Calculated properties

With r²SCAN, we obtain for In₄ZnMgO₈ (R3m) an electron band mass of 0.23 m₀.